Computed values

amorphous HfO2 surface with an OH density of 6.7 nm⁻², reaction CoCp(CO)2 → Co(CO)2* + C5H5* (CoCp(CO)2 = dicarbonyl(cyclopentadienyl)cobalt), 1.19 nm² periodic slab, gas held at 10 Pa
functional: transition-state theory on r2SCAN+rVV10
remark: this method missed its lab check on sticking probabilities; a lower path may exist; one patch of a glass that a learned potential made; the product can fall back, so it assumes a further step that takes 1 s; the saddle may be that of another motion; with estimated vibrations
lg(r_net / s⁻¹) per site, competing pathways excluded, T = 150 °C: -20.3
lg(r_net / s⁻¹) per site, competing pathways excluded, T = 250 °C: -19.0
lg(r_net / s⁻¹) per site, competing pathways excluded, T = 350 °C: -18.2
lg(r_net / s⁻¹) per site, competing pathways excluded, T = 450 °C: -17.6

amorphous SiO2 surface with an OH density of 4.1 nm⁻², reaction O-H* + MoCl5 → O-MoCl4* + HCl at a full inhibitor layer of octylphosphonic acid (bound by OctPO3H2 + OH* → PC8H18O3* + H2O; 4.1 per nm²), less one molecule per cell,, 1.45 nm² periodic slab, gas held at 10 Pa
functional: transition-state theory on optB88-vdW//r2SCAN+rVV10
remark: not checked against measurements; an unconfirmed saddle; one patch of a glass that a learned potential made; the reference layer relaxed to a lower form; the separated products may be too high; the slab has a lower form; with estimated vibrations
lg(r_net / s⁻¹) per site, competing pathways excluded, T = 250 °C: -4.1
lg(r_net / s⁻¹) per site, competing pathways excluded, T = 400 °C: -3.5
lg(r_net / s⁻¹) per site, competing pathways excluded, T = 550 °C: -3.0